Relaxed structures from a DFT study of a Ga vacancy near the interface of SiO2 on GaN(1-100)

They can include metastable forms and reference structures, such as a clean host or a free molecule. Learned potentials proposed many of the starting structures, and made any amorphous part.

A periodic cell (Ga79H4N80O70Si35, charge +3), relaxed in r2SCAN:
268
Lattice="12.7344 0 0 0 10.3688 0 -0.7418 0.9081 25.2844" pbc="T T T"
Ga 7.157 2.705 0.307
N 10.875 5.417 0.376
N 7.66 4.568 0.609
N 4.532 4.825 0.629
Ga 1.419 8.037 0.561
N 10.903 9.695 0.585
N 1.52 10.033 0.551
Ga 1.387 2.775 0.699
N 1.384 4.699 0.675
Ga 7.612 7.914 0.768
Ga 4.524 8.052 0.819
N 4.671 10.02 0.794
Ga 4.502 2.898 0.875
Ga 10.929 7.573 0.932
N 7.69 9.899 0.923
Ga 12.561 0.133 1.462
Ga 9.285 5.306 1.51
Ga 12.508 5.392 1.472
Ga 2.94 5.484 1.616
N 12.651 7.355 1.641
Ga 3.01 0.245 1.693
O 12.664 2.04 1.692
N 2.956 2.193 1.684
Ga 6.12 5.396 1.667
N 6.076 7.327 1.748
N 9.207 7.31 1.748
N 2.901 7.422 1.681
Ga 9.393 10.053 1.667
N 6.123 2.195 1.815
Ga 6.165 0.256 1.87
N 12.501 4.735 3.323
N 9.335 4.742 3.385
N 2.965 4.786 3.431
N 12.531 9.956 3.351
Ga 2.971 2.834 3.53
Ga 12.541 2.796 3.453
N 6.142 4.782 3.49
Ga 2.934 8.006 3.528
Ga 12.568 7.997 3.473
N 9.365 9.925 3.52
N 2.978 9.963 3.491
Ga 6.162 2.849 3.593
Ga 9.31 7.915 3.594
Ga 6.12 7.978 3.58
N 6.153 9.93 3.617
Ga 9.344 2.912 3.825
Ga 1.369 0.228 4.386
Ga 10.986 0.183 4.393
N 10.957 2.144 4.356
N 1.367 2.181 4.393
N 4.558 2.187 4.44
N 7.763 2.153 4.448
Ga 1.358 5.403 4.364
Ga 4.53 5.424 4.43
Ga 7.722 5.417 4.422
Ga 10.973 5.402 4.353
N 10.964 7.344 4.393
N 1.361 7.352 4.44
Ga 4.539 0.232 4.484
Ga 7.761 0.194 4.479
N 7.722 7.347 4.478
N 4.517 7.366 4.452
N 1.361 4.767 6.192
N 4.557 4.772 6.242
N 7.759 4.758 6.23
N 10.932 4.758 6.18
N 1.372 9.95 6.208
N 10.955 9.942 6.213
Ga 1.376 2.816 6.252
Ga 4.553 2.822 6.288
Ga 7.745 2.814 6.342
Ga 10.956 2.812 6.293
Ga 1.377 7.995 6.291
Ga 4.535 7.998 6.311
Ga 7.742 7.992 6.332
Ga 10.962 7.986 6.277
N 4.547 9.948 6.279
N 7.764 9.943 6.28
N -0.209 2.163 7.152
N 2.958 2.173 7.15
N 6.153 2.169 7.174
N 9.359 2.171 7.175
Ga -0.211 5.407 7.169
Ga 2.95 5.412 7.168
Ga 6.153 5.409 7.186
Ga 9.355 5.404 7.176
N -0.2 7.355 7.213
N 2.95 7.362 7.224
N 6.136 7.356 7.196
N 9.367 7.352 7.166
Ga -0.197 10.575 7.179
Ga 2.95 10.588 7.19
Ga 6.145 10.581 7.195
Ga 9.368 10.58 7.183
Ga -0.221 2.815 9.009
Ga 2.965 2.816 8.995
Ga 6.161 2.821 9.031
N -0.22 4.769 8.988
N 2.955 4.771 8.979
N 6.169 4.771 9.002
N 9.353 4.763 8.995
Ga 9.375 7.996 9.024
N -0.202 9.943 8.992
N 2.959 9.95 9
N 6.147 9.944 8.997
N 9.357 9.951 8.993
Ga 9.343 2.816 9.054
Ga -0.174 7.996 9.091
Ga 2.956 8.006 9.098
Ga 6.137 7.996 9.054
N 1.37 2.156 9.863
N 4.566 2.164 9.882
N 10.934 2.179 9.941
Ga 1.372 5.437 9.931
Ga 4.554 5.422 9.906
N 7.768 7.339 9.874
Ga 4.551 10.574 9.939
Ga 7.74 10.606 9.9
Ga 10.95 10.589 9.93
N 7.742 2.193 9.961
Ga 7.768 5.388 9.96
Ga 10.934 5.395 9.966
N 10.957 7.347 9.96
N 4.549 7.371 10.004
Ga 1.382 10.561 9.96
N 1.4 7.38 10.092
Ga 4.553 2.829 11.695
Ga 1.377 2.855 11.654
N 1.364 4.816 11.728
N 4.559 4.786 11.697
Ga 7.78 8.021 11.671
N 4.536 9.943 11.747
N 10.953 9.937 11.731
N 7.727 9.965 11.687
Ga 7.712 2.819 11.848
Ga 10.94 2.835 11.795
N 7.786 4.759 11.805
N 10.912 4.78 11.799
Ga 10.969 7.991 11.796
N 1.389 9.915 11.769
Ga 4.578 8.01 11.885
Ga 1.422 8 12.054
N 2.946 2.209 12.528
N -0.169 2.132 12.611
N 6.259 7.321 12.629
Ga 9.333 10.568 12.615
N 6.092 2.127 12.748
N 9.34 2.132 12.653
Ga 2.984 5.4 12.69
Ga 6.147 5.369 12.674
N 9.332 7.412 12.658
Ga -0.199 10.536 12.705
Ga 6.14 10.535 12.693
Ga 2.961 10.601 12.742
Ga -0.211 5.359 12.766
Ga 9.35 5.436 12.805
N -0.234 7.311 12.922
N 3.107 7.36 13.134
H 9.379 2.404 13.639
Si 0.022 2.746 14.248
Si 2.875 2.841 14.18
O 2.859 4.429 14.182
O 5.962 4.404 14.195
O 6.116 9.528 14.21
O 9.176 9.759 14.207
H 2.877 10.249 14.212
O -0.184 4.329 14.258
Si 6.392 7.955 14.282
Si 9.237 8.163 14.277
O -0.221 9.615 14.279
Si 5.737 2.833 14.357
Si 12.169 8.073 14.534
O 9.513 5.052 14.569
O 1.488 2.257 14.775
O 4.255 2.327 14.829
Si 3.651 7.495 14.925
O 7.849 7.577 14.907
O 11.598 1.946 15.048
O 5.224 7.077 14.971
O 10.627 7.739 14.958
O 6.639 2.185 15.493
O 3.716 8.939 15.714
O 0.213 7.403 15.77
O 2.878 6.465 15.891
Si 9.379 4.781 16.146
O 7.899 4.238 16.469
Si 11.381 2.374 16.589
O 10.404 3.628 16.631
Si 7.302 2.8 16.822
O 8.349 1.628 17.097
O 0.088 2.797 17.171
O 9.621 5.977 17.209
Si 3.935 9.214 17.313
Si 0.162 7.629 17.386
O 10.839 1.154 17.504
Si 2.825 6.461 17.521
O 0.5 9.198 17.585
O 2.867 10.373 17.703
O 1.279 6.609 17.979
O 3.627 7.78 18.018
O 5.341 9.645 18.033
O 6.408 3.033 18.136
Si 9.393 1.252 18.222
O 3.525 5.176 18.208
O 11.521 7.38 18.177
Si 1.488 10.073 18.499
Si 10.133 6.666 18.561
Si 0.481 2.598 18.72
O 8.979 10.225 18.84
O 0.806 1.052 19.031
O 1.734 3.503 19.014
O 8.975 7.67 19.066
O 9.424 2.438 19.347
Si 3.175 4.051 19.32
O 4.222 2.837 19.391
Si 5.799 2.579 19.541
O 12.015 3.158 19.644
Si 5.677 9.871 19.624
Si 8.588 9.027 19.811
O 1.857 9.142 19.758
O 6.094 1.042 19.869
O 10.395 5.753 19.907
O 6.991 9.025 20.113
Si 10.687 2.611 20.347
O 4.376 9.568 20.572
O 11.061 1.085 20.76
O 6.423 3.403 20.818
O 3.144 4.65 20.823
Si 2.972 8.793 20.843
O 3.332 7.232 20.885
O 9.546 9.235 21.146
Si 9.786 5.25 21.306
O 8.161 5.372 21.264
O 5.477 5.804 21.359
O 10.243 3.693 21.492
Si 3.852 5.881 21.53
Si 6.699 4.77 21.594
Si 10.871 10.086 21.559
O -0.569 9.099 21.659
O 2.162 9.097 22.227
O 10.318 6.113 22.664
Si 0.648 9.306 22.74
O 3.378 5.792 23.108
O 10.663 10.704 23.067
O 0.475 10.9 23.077
O 6.727 4.627 23.273
O 2.757 1.224 23.838
O 8.202 10.511 23.837
O 8.153 6.797 23.852
O 5.559 11.132 23.873
Si 9.755 6.81 24.01
O 5.533 6.828 24.079
O 0.388 8.456 24.112
Si 1.167 1.352 24.234
N 10.214 2.904 24.235
Si 6.853 5.954 24.198
O 9.991 8.498 24.25
Si 9.733 10.175 24.196
Si 3.949 6.621 24.35
O 0.745 2.885 24.376
N 10.872 3.763 24.379
Si 7.03 0.984 24.546
Si 4.186 1.369 24.517
O 3.393 8.099 24.55
H 6.842 8.636 24.557
O 7.517 2.508 24.74
O 4.538 2.979 24.67
H 0.66 5.9 24.978

A periodic cell (Ga79H4N80O70Si35, charge +2, net moment 1 μB), relaxed in r2SCAN:
268
Lattice="12.7344 0 0 0 10.3688 0 -0.7418 0.9081 25.2844" pbc="T T T"
N 10.918 5.414 0.371
N 4.56 4.789 0.639
Ga 1.451 7.981 0.556
N 10.787 9.683 0.593
N 1.471 10.004 0.582
Ga 1.512 2.807 0.714
N 7.747 4.516 0.663
N 1.408 4.724 0.665
Ga 7.753 2.593 0.819
Ga 4.634 2.848 0.806
Ga 7.656 7.935 0.791
Ga 4.553 8.016 0.821
N 4.619 9.974 0.821
Ga 10.872 7.607 0.94
N 7.672 9.899 0.917
Ga 12.479 10.184 1.419
Ga 9.324 5.309 1.54
Ga 12.517 5.419 1.462
Ga 2.994 5.454 1.623
N 12.629 7.404 1.631
Ga 9.329 0.101 1.688
Ga 2.997 0.233 1.707
N 3.018 2.184 1.698
Ga 6.172 5.356 1.656
N 6.099 7.295 1.748
N 2.913 7.39 1.68
Ga 6.143 0.219 1.85
O 9.253 2 1.829
N 6.16 2.157 1.798
N 9.205 7.262 1.768
N 12.507 4.768 3.321
N 12.513 9.956 3.341
N 9.35 4.701 3.394
N 2.973 4.776 3.439
Ga 2.996 2.828 3.527
Ga 9.344 2.771 3.548
Ga 12.546 2.843 3.502
N 6.157 4.749 3.489
Ga 2.942 7.993 3.524
Ga 12.549 7.968 3.495
N 2.963 9.948 3.5
N 9.351 9.907 3.516
Ga 6.173 2.805 3.594
Ga 6.136 7.954 3.573
Ga 9.301 7.954 3.563
N 6.144 9.906 3.615
Ga 10.925 5.384 4.349
Ga 1.359 0.222 4.374
Ga 10.95 0.192 4.383
N 10.974 2.149 4.359
N 1.375 2.176 4.378
N 4.558 2.166 4.448
Ga 1.371 5.406 4.363
Ga 4.558 5.407 4.42
Ga 7.763 5.377 4.402
N 4.519 7.349 4.449
N 10.951 7.335 4.394
N 1.363 7.352 4.438
Ga 4.543 0.212 4.478
Ga 7.761 0.193 4.471
N 7.771 2.146 4.465
N 7.732 7.32 4.473
Ga 10.937 2.806 6.249
N 1.361 4.763 6.189
N 4.559 4.763 6.241
N 7.761 4.752 6.233
N 10.936 4.756 6.184
N 1.36 9.95 6.199
N 10.951 9.937 6.208
Ga 1.37 2.814 6.254
Ga 4.563 2.812 6.284
Ga 7.759 2.802 6.295
Ga 1.373 7.995 6.287
Ga 4.538 7.988 6.3
Ga 7.742 7.978 6.309
Ga 10.953 7.981 6.263
N 4.541 9.938 6.279
N 7.756 9.928 6.28
N 2.955 2.168 7.143
N 12.516 2.166 7.144
N 6.16 2.165 7.172
N 9.361 2.163 7.172
Ga 2.954 5.408 7.156
Ga 6.162 5.399 7.171
Ga 9.352 5.394 7.166
Ga 12.514 5.404 7.158
N 6.134 7.347 7.191
N 9.365 7.345 7.166
N -0.203 7.354 7.208
N 2.946 7.358 7.218
Ga -0.21 10.579 7.167
Ga 2.945 10.583 7.176
Ga 6.147 10.579 7.182
Ga 9.36 10.575 7.168
Ga -0.229 2.815 8.993
Ga 2.96 2.815 8.983
Ga 6.162 2.818 9.011
Ga 9.341 2.812 9.033
N -0.223 4.77 8.985
N 2.95 4.77 8.972
N 6.166 4.769 8.998
N 9.352 4.761 8.994
Ga 6.135 7.993 9.037
Ga 9.37 7.994 9.009
N -0.208 9.944 8.985
N 2.95 9.949 8.992
N 6.141 9.942 8.992
N 9.352 9.948 8.988
Ga -0.181 7.997 9.078
Ga 2.952 8.005 9.085
N 1.364 2.159 9.857
N 4.561 2.164 9.869
N 10.931 2.18 9.938
Ga 1.368 5.437 9.921
Ga 4.552 5.422 9.891
Ga 7.766 5.386 9.947
N 7.763 7.338 9.868
Ga 1.375 10.563 9.946
Ga 4.546 10.574 9.924
Ga 7.736 10.605 9.886
Ga 10.943 10.59 9.917
N 7.741 2.191 9.952
Ga 10.929 5.394 9.957
N 10.952 7.347 9.954
N 4.544 7.371 9.995
N 1.396 7.38 10.086
Ga 1.37 2.858 11.645
Ga 4.545 2.833 11.675
N 1.359 4.819 11.723
N 4.552 4.789 11.686
Ga 7.772 8.022 11.659
N 4.527 9.945 11.736
N 10.946 9.94 11.723
N 7.72 9.966 11.678
Ga 7.709 2.82 11.827
Ga 10.935 2.836 11.785
N 7.782 4.761 11.798
N 10.907 4.782 11.797
Ga 10.96 7.993 11.783
N 1.382 9.919 11.759
Ga 4.571 8.012 11.869
Ga 1.413 8.002 12.037
N 2.942 2.213 12.521
N -0.173 2.136 12.611
N 9.334 2.134 12.645
N 6.25 7.324 12.621
Ga 9.325 10.57 12.603
N 6.084 2.13 12.724
Ga 2.979 5.402 12.68
Ga 6.142 5.371 12.658
N 9.323 7.415 12.65
Ga -0.206 10.54 12.692
Ga 6.132 10.537 12.676
Ga 2.954 10.604 12.728
Ga -0.217 5.362 12.758
Ga 9.343 5.438 12.798
N -0.242 7.316 12.913
N 3.099 7.365 13.123
H 9.368 2.405 13.631
Si 0.022 2.75 14.246
Si 2.878 2.845 14.172
O 2.865 4.433 14.175
O 5.958 4.407 14.182
O 6.105 9.533 14.197
O 9.167 9.763 14.197
H 2.865 10.258 14.199
Si 5.739 2.833 14.329
O -0.185 4.335 14.254
Si 6.38 7.96 14.271
Si 9.226 8.168 14.266
O -0.233 9.622 14.268
Si 12.157 8.079 14.518
O 9.498 5.063 14.568
O 1.49 2.267 14.774
O 4.261 2.33 14.82
Si 3.638 7.505 14.909
O 7.838 7.585 14.899
O 10.617 7.745 14.948
O 5.211 7.086 14.964
O 11.601 1.954 15.054
O 6.673 2.179 15.436
O 3.699 8.949 15.698
O 0.2 7.413 15.758
O 2.856 6.48 15.874
Si 9.364 4.789 16.145
O 7.886 4.238 16.468
Si 11.374 2.386 16.592
O 10.396 3.64 16.624
Si 7.287 2.793 16.789
O 8.339 1.634 17.093
O 0.079 2.81 17.18
O 9.599 5.982 17.214
Si 3.908 9.227 17.299
Si 0.136 7.65 17.37
O 10.827 1.169 17.507
Si 2.8 6.475 17.505
O 0.463 9.223 17.562
O 2.832 10.382 17.68
O 1.255 6.634 17.966
O 3.611 7.789 18.001
O 5.305 9.676 18.021
O 6.332 3.002 18.058
Si 9.378 1.259 18.224
O 3.487 5.183 18.183
O 11.492 7.405 18.154
Si 1.458 10.082 18.485
Si 10.115 6.68 18.563
Si 0.461 2.608 18.732
O 8.96 10.226 18.825
O 0.792 1.061 19.035
O 1.704 3.522 19.042
O 8.95 7.676 19.068
O 9.4 2.444 19.35
Si 3.15 4.077 19.321
O 4.192 2.86 19.386
Si 5.774 2.607 19.504
O 11.987 3.156 19.648
Si 5.634 9.904 19.615
O 1.827 9.128 19.725
Si 8.544 9.037 19.801
O 6.065 1.071 19.859
O 10.415 5.774 19.902
O 6.944 9.043 20.083
Si 10.657 2.621 20.36
O 4.322 9.613 20.553
O 6.442 3.471 20.716
O 11.025 1.095 20.775
O 3.133 4.699 20.807
Si 2.926 8.82 20.841
O 3.318 7.271 20.916
O 9.474 9.259 21.146
O 8.172 5.424 21.211
Si 9.789 5.283 21.305
O 5.479 5.846 21.311
O 10.231 3.717 21.495
Si 3.864 5.912 21.529
Si 6.709 4.813 21.552
Si 10.789 10.109 21.589
O 12.069 9.1 21.687
O 2.074 9.138 22.193
O 10.338 6.145 22.651
Si 0.57 9.317 22.743
O 3.41 5.79 23.104
O 10.53 10.742 23.078
O 0.32 10.898 23.113
O 6.736 4.605 23.187
O 8.093 10.507 23.818
O 2.63 0.956 23.857
O 8.163 6.701 23.878
O 5.434 11.027 23.886
Si 9.754 6.796 24.019
O 0.371 8.439 24.109
Si 6.88 5.818 24.232
O 5.58 6.74 24.151
O 9.93 8.5 24.246
Si 9.611 10.167 24.203
Si 1.091 1.3 24.259
N 9.878 3.679 24.291
O 0.733 2.858 24.42
Si 3.991 6.58 24.369
Si 6.903 0.979 24.531
Si 4.058 1.284 24.505
O 3.426 8.062 24.549
O 7.299 2.518 24.615
O 4.194 2.877 24.553
H 6.877 8.568 24.592
N 10.589 2.98 24.737
H 0.686 5.917 24.965

A periodic cell (Ga79H4N80O70Si35, charge +2, net moment 1 μB), relaxed in r2SCAN:
268
Lattice="12.7344 0 0 0 10.3688 0 -0.7418 0.9081 25.2844" pbc="T T T"
N 10.904 5.421 0.372
N 4.557 4.789 0.636
Ga 1.446 7.972 0.557
N 10.806 9.71 0.589
N 1.482 9.99 0.58
Ga 1.517 2.801 0.685
N 7.743 4.527 0.663
N 1.402 4.715 0.663
Ga 7.752 2.605 0.824
Ga 4.633 2.847 0.803
Ga 7.657 7.946 0.788
Ga 4.551 8.016 0.823
N 4.626 9.974 0.822
Ga 10.876 7.62 0.941
N 7.68 9.91 0.916
Ga 12.496 10.214 1.431
Ga 9.318 5.322 1.542
Ga 12.507 5.41 1.457
Ga 2.989 5.45 1.621
N 12.628 7.393 1.632
Ga 9.339 0.112 1.685
Ga 3.002 0.231 1.706
N 3.012 2.182 1.694
Ga 6.168 5.361 1.656
N 6.101 7.299 1.746
N 2.912 7.385 1.681
Ga 6.148 0.223 1.849
O 9.259 2.011 1.824
N 6.158 2.162 1.798
N 9.207 7.277 1.766
N 12.504 4.76 3.318
N 12.517 9.952 3.348
N 9.347 4.706 3.393
N 2.971 4.774 3.438
Ga 2.993 2.826 3.523
Ga 9.343 2.776 3.547
Ga 12.542 2.837 3.511
N 6.155 4.752 3.488
Ga 2.941 7.991 3.523
Ga 12.55 7.965 3.493
N 2.964 9.946 3.499
N 9.354 9.913 3.514
Ga 6.17 2.808 3.594
Ga 6.137 7.956 3.572
Ga 9.302 7.96 3.563
N 6.146 9.908 3.614
Ga 10.923 5.384 4.348
Ga 1.362 0.218 4.377
Ga 10.952 0.191 4.385
N 10.97 2.148 4.362
N 1.375 2.173 4.379
N 4.555 2.166 4.446
Ga 1.369 5.403 4.361
Ga 4.556 5.407 4.42
Ga 7.761 5.38 4.403
N 1.363 7.348 4.438
N 4.52 7.349 4.448
N 10.951 7.335 4.394
Ga 4.544 0.212 4.477
Ga 7.762 0.196 4.47
N 7.77 2.148 4.463
N 7.733 7.323 4.473
N 1.36 4.762 6.189
N 4.558 4.762 6.24
N 7.76 4.752 6.232
N 10.935 4.756 6.184
N 1.361 9.948 6.202
N 10.951 9.936 6.21
Ga 1.37 2.813 6.255
Ga 4.561 2.812 6.283
Ga 7.758 2.803 6.294
Ga 10.936 2.806 6.252
Ga 1.373 7.993 6.287
Ga 4.538 7.988 6.299
Ga 7.741 7.978 6.308
Ga 10.953 7.98 6.263
N 4.542 9.938 6.279
N 7.757 9.929 6.279
N 2.955 2.167 7.143
N 12.515 2.165 7.144
N 6.159 2.165 7.171
N 9.359 2.163 7.173
Ga 2.953 5.407 7.155
Ga 6.162 5.399 7.171
Ga 9.351 5.394 7.166
Ga 12.514 5.403 7.158
N 6.134 7.347 7.191
N 9.364 7.345 7.165
N -0.203 7.353 7.209
N 2.947 7.357 7.218
Ga -0.21 10.578 7.167
Ga 2.946 10.582 7.176
Ga 6.147 10.578 7.182
Ga 9.36 10.575 7.169
Ga -0.229 2.814 8.993
Ga 2.96 2.814 8.984
Ga 6.162 2.817 9.011
Ga 9.341 2.812 9.033
N -0.223 4.769 8.984
N 2.95 4.769 8.972
N 6.166 4.768 8.998
N 9.351 4.76 8.994
Ga 6.135 7.993 9.037
Ga 9.37 7.993 9.009
N -0.208 9.943 8.986
N 2.951 9.948 8.992
N 6.141 9.941 8.992
N 9.352 9.948 8.988
Ga -0.181 7.995 9.078
Ga 2.952 8.004 9.085
N 1.364 2.157 9.857
N 4.561 2.163 9.87
N 10.93 2.179 9.938
Ga 1.368 5.435 9.921
Ga 4.552 5.421 9.891
Ga 7.765 5.385 9.947
N 7.763 7.337 9.868
Ga 1.375 10.562 9.946
Ga 4.547 10.573 9.924
Ga 7.736 10.604 9.887
Ga 10.943 10.589 9.918
N 7.74 2.19 9.953
Ga 10.929 5.393 9.957
N 10.952 7.346 9.955
N 4.544 7.37 9.995
N 1.396 7.379 10.086
Ga 1.371 2.856 11.645
Ga 4.545 2.831 11.676
N 1.359 4.818 11.723
N 4.553 4.788 11.686
Ga 7.772 8.021 11.659
N 4.528 9.944 11.736
N 10.946 9.938 11.723
N 7.72 9.965 11.678
Ga 7.709 2.819 11.828
Ga 10.935 2.835 11.785
N 7.782 4.76 11.799
N 10.907 4.781 11.797
Ga 10.96 7.992 11.783
N 1.382 9.917 11.759
Ga 4.571 8.01 11.869
Ga 1.414 8.001 12.037
N 2.942 2.212 12.521
N -0.173 2.134 12.61
N 9.334 2.133 12.646
N 6.25 7.322 12.621
Ga 9.325 10.569 12.603
N 6.084 2.129 12.726
Ga 2.98 5.401 12.68
Ga 6.142 5.369 12.659
N 9.324 7.413 12.651
Ga -0.206 10.538 12.692
Ga 6.133 10.536 12.676
Ga 2.954 10.603 12.728
Ga -0.217 5.36 12.758
Ga 9.343 5.436 12.799
N -0.242 7.314 12.913
N 3.099 7.363 13.124
H 9.368 2.404 13.632
Si 0.022 2.748 14.245
Si 2.878 2.844 14.171
O 2.865 4.433 14.176
O 5.959 4.406 14.183
O 6.106 9.531 14.198
O 9.167 9.761 14.197
H 2.866 10.258 14.199
Si 5.739 2.832 14.331
O -0.186 4.332 14.254
Si 6.381 7.958 14.271
Si 9.226 8.166 14.266
O -0.233 9.62 14.268
Si 12.157 8.078 14.519
O 9.502 5.062 14.569
O 1.49 2.265 14.773
O 4.26 2.33 14.821
Si 3.639 7.503 14.91
O 7.838 7.583 14.899
O 10.617 7.744 14.949
O 5.212 7.084 14.965
O 11.603 1.949 15.054
O 6.668 2.177 15.441
O 3.701 8.947 15.698
O 0.2 7.413 15.758
O 2.857 6.478 15.877
Si 9.368 4.785 16.146
O 7.89 4.235 16.466
Si 11.378 2.381 16.593
O 10.399 3.634 16.624
Si 7.294 2.789 16.79
O 8.351 1.631 17.082
O 0.082 2.808 17.18
O 9.606 5.974 17.217
Si 3.91 9.227 17.299
Si 0.137 7.651 17.371
O 10.833 1.164 17.51
Si 2.8 6.475 17.507
O 0.464 9.225 17.562
O 2.834 10.381 17.679
O 1.255 6.636 17.968
O 3.612 7.79 18.001
O 5.305 9.675 18.024
O 6.353 2.995 18.069
Si 9.381 1.254 18.221
O 3.487 5.183 18.188
O 11.493 7.407 18.156
Si 1.46 10.083 18.484
Si 10.118 6.678 18.564
Si 0.462 2.609 18.733
O 8.954 10.222 18.82
O 0.797 1.063 19.036
O 1.701 3.528 19.048
O 8.947 7.672 19.061
O 9.399 2.437 19.349
Si 3.153 4.07 19.319
O 4.193 2.85 19.363
Si 5.774 2.6 19.507
O 11.984 3.153 19.647
Si 5.633 9.897 19.62
O 1.826 9.13 19.724
Si 8.544 9.032 19.797
O 6.058 1.065 19.87
O 10.419 5.782 19.91
O 6.945 9.038 20.084
Si 10.656 2.613 20.359
O 4.323 9.595 20.557
O 6.426 3.47 20.724
O 11.027 1.086 20.77
O 3.153 4.676 20.813
Si 2.925 8.802 20.836
O 3.309 7.25 20.889
O 9.479 9.248 21.139
O 8.171 5.417 21.203
Si 9.787 5.279 21.306
O 5.482 5.853 21.314
O 10.23 3.713 21.491
Si 3.866 5.905 21.526
Si 6.707 4.813 21.553
Si 10.797 10.095 21.58
O 12.075 9.082 21.677
O 2.075 9.1 22.193
O 10.325 6.122 22.67
Si 0.572 9.291 22.74
O 3.406 5.796 23.1
O 10.552 10.722 23.07
O 0.334 10.874 23.107
O 6.742 4.616 23.189
O 2.646 0.923 23.848
O 8.106 10.532 23.818
O 8.154 6.717 23.876
O 5.444 11.03 23.885
Si 9.745 6.807 24.025
O 5.573 6.748 24.149
O 0.365 8.42 24.11
N 10.097 3.007 24.214
Si 6.875 5.83 24.232
Si 9.623 10.184 24.202
Si 1.11 1.272 24.252
O 9.925 8.51 24.253
O 0.753 2.829 24.405
Si 3.984 6.584 24.367
Si 6.91 0.994 24.531
Si 4.064 1.278 24.503
O 7.278 2.539 24.616
O 4.178 2.872 24.55
O 3.419 8.064 24.551
H 6.876 8.583 24.588
N 10.833 3.606 24.759
H 0.676 5.918 24.965
